r²SCAN+U predicts that Na₃Mn₂PuO₆ (space group C2/m) has an electron density of states mass of 19 m_e, an effective density of conduction states at 300 K of 2.1e+21 per cm³, a distance to the next conduction band of its spin of 0.51 eV, a hole mass of 8.7 m_e, a hole density of states mass of 17 m_e and an effective density of valence states at 300 K of 1.7e+21 per cm³.